Simulation summary

aqueous reaction of H₂O₂ with Ge(GeH₃)₂(OH)-GeH₃ (a model cluster for germanium) that oxidizes the Ge–Ge bond, 3 further explicit waters, etchant at 1 mol/L, one-step oxidation / PBE0-D3(BJ)/SMD//B3LYP-D4 (remark: this method missed its lab check; another saddle is lower in this method; ωB97M-V's barriers for Ge and SiGe are far above those from measured etch rates) / per-bond log10 TST rate (rate in s⁻¹) for 1 M etchant at T = 25 °C: -12.3
Pca2₁ ZrO₂ with 6.25% Sr on cation sites, compensated by vacancies on 3.12% of O sites, (001) film at 0% biaxial strain, one quasi-random Zr30Sr2O62 cell, uniform polarization reversal with oxygen crossing the cation planes, through Pbcm / r2SCAN+rVV10 / anion switching displacement relative to the cations (mean): 0.691 angstrom / effective anion charge averaged over the switching path: -2.00 e
monoclinic ZrO2 (P21/c), F on O's site next to Sr on Zr's site, charge 0, spin 1/2, on the O site with 3 Zr at a mean 2.09 Å, about C1 symmetry, nucleus: Zr with 7 O at 2.03 to 2.44 Å, 2.05 Å from the atom with the most spin / DD-PBE0 on HSE06 geometries (remark: this charge is never the stable one; the isotropic part lacks core polarization) / ⁹¹Zr anisotropic hyperfine coupling constant b (A∥ = a + 2b): 0.77 MHz
perovskite BaZrO₃ with 1 Bi and 1 Li both substituting for Ba per 8 formula units, lowest arrangement found, stress-free, space group P4mm, pseudocubic axes a ≤ b ≤ c / GGA-PBEsol (remark: not checked against measurements; includes local shifts around the defects) / mean Zr polar displacement along the a axis: 0.000 angstrom / average Zr polar off-centering along b: 0.000 angstrom / average polar displacement of Zr along c: 0.106 angstrom
SiH₂(OH)-H + CH3CO3H reaction (Si–H oxidation, aqueous), 3 further explicit waters, etchant at 1 mol/L, multistep oxidation / PBE0-D3(BJ)/SMD//B3LYP-D4 (remark: this method missed its lab check) / Gibbs energy of activation at 25 °C taken as the largest increase from the reactants or any preceding minimum: 80.2 kJ/mol / per-bond log10 TST rate (rate in s⁻¹) for 1 M etchant at T = 25 °C: -1.3
surface reaction NiCl₂(ads) → NiCl(ads) + Cl(ads) on Al/Ni-terminated NiAl(110) initially covered with CH₃ at 7.5 per nm², 0.94 nm² cell / r2SCAN+rVV10//rev-vdW-DF2 (remark: this method puts whole depositions too far uphill; the layer rearranges into a higher form than its reference, and a lower one may exist; the layer rearranges into a lower form than its reference; an adsorbed state may be short-lived; the layer has a lower arrangement that the search missed) / ΔEr (each adsorbed species calculated separately): -1.10 eV
am-In₂O₃, In atom (bonded to 5 O; 2.94 Å from the defect) at interstitial H (charge -1; as a hydroxyl; nearest metals In at 2.6 Å, In at 2.7 Å, In at 2.7 Å, In at 2.9 Å and In at 2.9 Å) / LAK on r2SCAN geometries (remark: such values missed their lab check, which had only other elements; a learned potential made the glass; metals trap two of the electrons, and in HSE06 such forms are almost never as stable as charge +1; includes a lasting rearrangement of the glass) / ¹¹⁵In nuclear quadrupole coupling constant (C_Q): -150 MHz
wurtzite GaN, ruthenium substitutional on gallium, charge +2, spin 1/2, about Cs symmetry, nucleus: Ga with 4 N at 1.92 to 2.05 Å, 3.24 Å from the atom with the most spin, mean of 2 alike / HSE (remark: the isotropic part lacks core polarization) / ⁶⁹Ga principal hyperfine coupling constant (smallest in magnitude): 22.6 MHz / middle principal value of A(⁶⁹Ga) by magnitude: 23.1 MHz / ⁶⁹Ga A-tensor eigenvalue of largest magnitude: 43.3 MHz
α-Ga2O3 (R-3c) with Hf on 6.25% of the Ga sites (2.6×10²¹ cm⁻³), periodic array of neutral dopants, at the undoped r2SCAN lattice, no spin-orbit coupling / r²SCAN (remark: the same calculation in HSE06 missed its lab check) / m*_opt (undoped host, rigid bands, same electron concentration): 0.538 m0 / rigid-band unscreened plasma energy of the pristine host at equal electron density: 2.58 eV
β-Si₃N₄(0001) slab terminated by 6.0 NH₂ and 6.0 NH per square nanometer of surface, Ni atom (in C3NiO3; bonded to 3 C, and to N of the surface) of the adsorbed product of the step Ni(CO)4 → Ni(CO)3* + CO, coverage 0.67 per nm² / r2SCAN ΔSCF on r2SCAN+rVV10 geometries (remark: its lab check passed, but had no case like this; its calibration, in a metal, may not carry over; the product may have lower forms; less sure for a transition metal in a compound) / BE(Ni 2p3/2) relative to E_vac of the surface prior to adsorption (single-line experimental calibration): 858.73 eV
hydroxylated α-Al2O3(1-102), with 4.1 terminal OH and 4.1 bridging OH per nm², after adsorbing 0.8 HCl per nm², 1.22 nm² cell / r2SCAN+rVV10 (remark: from a provisional projection; the starting surface has a lower form) / bond-averaged H-O ICOHP for added H atoms with O coordination number 1: -8.47 eV / ⟨ICOBI⟩(H–O), added H, CN_O = 1: 0.65
suspended 6-cation-layer-thick TiO₂ membrane cut parallel to the (101) plane of anatase (I41/amd), 2×1 cell, bare, doped with 2 Gd for Ti and 1 O vacancy per 39 Å² cell, dopants in the middle layers / one-shot HSE06 on r2SCAN+rVV10 orbitals and geometries (remark: not checked against measurements; the k-mesh can miss a band edge; 4f levels left out) / ionisation energy on the higher-vacuum-level side: 8.40 eV / ionization potential (IP) at the face with the lower vacuum level: 8.14 eV
gas-phase ligand exchange between Sn(CH₃)₄ and AlCl₃ to form Sn(CH₃)₃Cl and Al(CH₃)Cl₂ / PBE0-D3(BJ)//ωB97X-D3(BJ) (remark: not checked against measurements; the saddle lies below the separated products) / ΔH‡(298 K) relative to separated reactants on the singlet surface: -3.3 kJ/mol
Ga1 Sb1 (No. 216), in shear on (001) along [110], other stresses relaxed / r²SCAN / linear-elastic shear modulus: 43 GPa
wurtzite AlN (P63mc), Zr on Al's site next to interstitial N, charge -1, spin 1/2, about C1 symmetry, nucleus: N with 3 Al at 1.76 to 2.00 Å and 1 Zr at 2.05 Å, part of the defect, 2.06 Å from the atom with the most spin / HSE (remark: this charge is never the stable one) / ¹⁴N A-tensor eigenvalue of smallest magnitude: 14.3 MHz / ¹⁴N HFC principal value Aii (second largest in magnitude): 14.6 MHz / A(¹⁴N) principal value (largest in magnitude): 81.3 MHz / core-polarization contribution to the ¹⁴N isotropic hyperfine coupling constant: -22.6 MHz
amorphous In-Ga-Zn oxide (In:Ga:Zn = 1:1:2), O atom (bonded to 2 In and 1 Ga; to 2 In, 1 Ga and 1 Zn without the defect; 2.61 Å from the defect) at an O vacancy holding one H (charge -1; as H on metal; the missing O was bonded to 1 In, 1 Ga and 2 Zn; nearest metals In at 2.0 Å, Zn at 2.0 Å, Zn at 2.1 Å, Ga at 2.2 Å and Zn at 3.4 Å) / HSE06 on r2SCAN geometries (remark: such values missed their lab check; a learned potential made the glass; metals trap two of the electrons, and in HSE06 such forms are almost never as stable as charge +1) / nuclear quadrupole coupling constant C_Q of ¹⁷O: 4.41 MHz
non-crystalline SiO₂ with 4.1 surface OH per nm², reaction O-H* + O-Fe(iPr-amd)* → (O)2Fe* + HiPr-amd (later ligand exchange; following O-H* + Fe(iPr-amd)2 → O-Fe(iPr-amd)* + HiPr-amd; the grafted Fe is bonded to one O of the surface; iPr-amd = N,N'-diisopropylacetamidinato), 1.45 nm² cell / r2SCAN+rVV10 (remark: one patch of a glass that a learned potential made) / ΔE_ZPE of activation: -0.09 eV
oxygen vacancy (V_O) in the vicinity of the Al₂O₃/Al₀.₂₅Ga₀.₇₅N(0001) interface, 3.1 Å into the amorphous Al2O3 from interface 1, the Ga face, (0001), of Al0.25Ga0.75N against Al2O3, at a site bonded to 3 Al, Fermi level at the VBM of Al0.25Ga0.75N, against O2 molecules / HISS (remark: one site in one model; not checked against measurements) / E^f (q = +1): 3.67 eV / E^f (q = 0): 6.91 eV
Ir(111), with a quarter layer of O in fcc hollows (2×2), band of the C-H stretch of CH bonded to two C and Ir (the lower in wavenumber of 2 such; one mode per cell) at the reacting site after the step RuCp2 → Ru(C5H5)* + C5H5*, 1.0 nm² cell / GGA-PBEsol (remark: the product may have lower forms) / avg. bond length (stretching bonds): 1.098 angstrom
interstitial oxygen near the interface between amorphous ZrO₂ and the underlying amorphous SiO₂, 0.8 Å into the amorphous ZrO2 from interface 1, bonded to 2 O at charge +2, bonded to 3 Zr at charge -2 / HSE (remark: one site in one model; a metastable level; the defect moves or rebonds away from this site; not converged with the cell's size; its depth differs with its charge; this method missed its lab check) / (0/-1) charge transition level above the a-ZrO₂ VBM: 2.26 eV / separation between the amorphous ZrO₂ conduction-band edge and the 0/-1 trap level, EC − Et: 2.81 eV / (0/-1) charge transition level above the a-SiO₂ VBM: 2.95 eV / separation between the amorphous SiO₂ conduction-band edge and the 0/-1 trap level, EC − Et: 4.52 eV / (-1/-2) charge transition level above the a-ZrO₂ VBM: 1.17 eV / separation between the amorphous ZrO₂ conduction-band edge and the -1/-2 trap level, EC − Et: 3.89 eV
ligand substitution reaction of [VO(H₂O)₅]²⁺ with C₆H₅O₇³⁻ that produces [VO(C₆H₅O₇)(H₂O)₂]⁻ and 3 H₂O in aqueous medium, ligand, in any protonation state: citrate / PBE0-D3(BJ)/SMD//B3LYP-D4 with no outer waters (remark: the same calculation in ωB97M-V/SMD missed its lab check; the method's mean absolute error on like measurements is 10.0 log units) / log K for binding at 25 °C: 32.1
aqueous cleavage of the Si-O bond of Si(OH)3-OH by water (helped by ethylenediamine), 3 further explicit waters, etchant at 1 mol/L, associative path / ωB97M-V/C-PCM//B3LYP-D4 (remark: this method missed its lab check; the change with temperature is unreliable) / per-bond log10 TST rate (rate in s⁻¹) for 1 M etchant at T = 80 °C: 3.2
In-Ga-Zn oxide (amorphous, 1:1:4 metal atomic ratio), Zn atom (bonded to 5 O; to 4 O without the defect; 2.94 Å from the defect) at interstitial H (charge -1; as a hydroxyl; nearest metals Zn at 2.3 Å, Zn at 2.5 Å, Zn at 2.5 Å, Zn at 2.6 Å and Ga at 2.9 Å) / r²SCAN (remark: not checked against measurements; a learned potential made the glass; it may ionize in a larger cell; metals trap two of the electrons, and in HSE06 such forms are almost never as stable as charge +1; includes a lasting rearrangement of the glass; without the cell's charged background, about 0.2 eV higher per unit of positive charge; with the core hole its sign may differ) / initial-state zinc 1s core-electron binding energy minus its mean value in the film without defects: -0.30 eV / initial-state Zn 1s core-level binding energy shift relative to the same atom in the defect-free structure: -0.10 eV
a shorted capacitor of tetragonal (P4mm) KNbO3 (001) between VN(001) electrodes, 16 cation planes thick, ending in NbO2 below and KO above, rock-salt VN strained to fit the film, started as one domain, polarized toward the top interface, polarity named as it started, planes counted from the interface that the polarization points away from / r2SCAN+rVV10 (remark: not checked against measurements; the film split into two opposed domains, so its polarization and field are only means) / out-of-plane polar off-centering of cations relative to anions in cation plane 7: 0.06 angstrom / out-of-plane polar off-centering of cations relative to anions in cation plane 8: 0.01 angstrom / out-of-plane polar off-centering of cations relative to anions in cation plane 9: -0.04 angstrom / out-of-plane polar off-centering of cations relative to anions in cation plane 10: -0.05 angstrom / out-of-plane polar off-centering of cations relative to anions in cation plane 11: -0.12 angstrom / out-of-plane polar off-centering of cations relative to anions in cation plane 12: -0.10 angstrom